DFT results

When Ni4Zn(110) surface in I4/m (film thickness 11.8 Å) is calculated with r2SCAN, the density of states within about 0.2 eV of the Fermi level is 0.935 states/eV per atom, the spin polarisation near the Fermi level is -65.04 % and the largest spin moment on one atom is 0.741 μB.

When substitutional Li on the Al site in AlCNb2 MAX phase in P63/mmc (1 out of 8) is calculated with HSE06, the density of states within about 0.4 eV of the Fermi level is 0.323 states/eV per atom.

When Ca substituting for Pd in PdIn in Pm-3m (1 in 16) is calculated with r2SCAN, the substitution energy is 1.18 eV.

We ran r2SCAN on a neutral Ag vacancy defect (site 1 of 2) in AgS2 in P2/c (periodic cell with 24 atoms) and found that its mean outward shift of the defect site's first shell of neighbours is -0.104 Å and its largest shift of a host atom is 0.315 Å.

We ran PBEsol on a neutral Au-on-Ag antisite (site 1 of 3) in Au4Ag3Bi in Pmma (32-atom cell) (remark: doubtful) and found that its density of states within about 0.4 eV of the Fermi level is 0.279 states/eV per atom.

When neutral interstitial H in Mg3Pb4Se7 in C2/m (42 atoms per supercell, pure elements as reference) is calculated with rev-vdW-DF2 (remark: doubtful: it includes the strain energy of another functional's geometry), the formation energy is 1.67 eV.

When C3Ti2Zr2 in C2/m is calculated with SevenNet-l3i5 (machine-learned potential), the volume is 13.5 Å³ per atom.

When Al2Au4BaSn2Sr in Imma is calculated with vdW-DF (remark: doubtful), the density of states within about 0.4 eV of the Fermi level is 0.433 states/eV per atom.

We ran r2SCAN on neutral interstitial H in C4O3Zr8 in C2/m (30 atoms per supercell, pure elements as reference) and found that its formation energy is -0.50 eV.

When C2Hf4N3Ti(001) surface in Immm (film thickness 7.9 Å) is calculated with LDA, the work function is 3.58 eV.

When Y substituting for Sn in 2H-SnS2 in P-3m1 (1 in 9) is calculated with r²SCAN+D3(BJ), the lattice constant a is 3.709 Å, the lattice constant c is 5.754 Å, the mean distance from the doped site to its 6 nearest neighbours is 2.713 Å and the change in volume per atom is -0.689 %.

We ran vdW-DF2 on substitutional Cu on the Ag site (3-fold site) in Ag4O4STe in P213 (1 out of 16) (remark: doubtful: it includes the strain energy of another functional's geometry) and found that its substitution energy is 0.23 eV.

When the (010) surface of CsKPt2O4 in Amm2 (12.7 Å film) is calculated with optPBE-vdW, the calculated band gap is 0.00 eV.

We ran WC on Cd2MgS3(100) surface in Cmc21 (film thickness 12.2 Å) and found that its ionization potential is 6.16 eV.

We ran r2SCAN on F4IrO2Rb2(110) surface in C2/m (film thickness 5.2 Å) and found that its ionization potential is 4.23 eV.

When a two-dimensional crystal of S6Sn2Zr in P-31m (2-layer-thick film) is calculated with r²SCAN+D3(BJ), the electron affinity is 5.84 eV.

We ran PBEsol on a neutral Mo vacancy defect in Ge6Mo2Ti in C222 (36 atoms per supercell, pure elements as reference) and found that its formation energy is 1.90 eV.

When the (100) surface of Sc5GeTe4 in I4/m (4.6 Å film) is calculated with HSE03 (remark: doubtful: it includes the strain energy of another functional's geometry), the surface energy is 0.74 J/m².

When CaCuMg(10-10) surface in P-62m (film thickness 19.5 Å) is calculated with r2SCAN, the mean distance to the nearest neighbour is 2.860 Å, the distance between the film's outermost nuclei is 18.35 Å and the shortest distance between two atoms is 2.711 Å.

When the (010) surface of MnPt2Zn8 in Immm (10.5 Å film) is calculated with HSE06 (remark: not the ground state; doubtful), the spin polarisation near the Fermi level is 0.59 %.

When a neutral Sr vacancy defect in NiRh4Sb3Sr2 in P-4m2 (30 atoms per supercell, pure elements as reference) is calculated with r2SCAN, the formation energy is 3.50 eV.

When a neutral Sr vacancy defect in CaSn4Sr2Zn3 in P-4m2 (30 atoms per supercell, pure elements as reference) is calculated with AM05 (remark: doubtful: it includes the strain energy of another functional's geometry), the formation energy is 3.34 eV.

When neutral Pd on the Bi site (5-fold site) in Bi3GePd4Sr2 in P-4m2 (periodic cell with 30 atoms) is calculated with r2SCAN, the density of states within about 0.4 eV of the Fermi level is 0.515 states/eV per atom.

We ran PBEsol on a neutral S vacancy (site 3 of 4) in Cd6ZnS7 in I-4m2 (28-atom cell) and found that its calculated widest gap near the Fermi level is 1.054 eV and its calculated gap between filled and empty levels is 1.054 eV.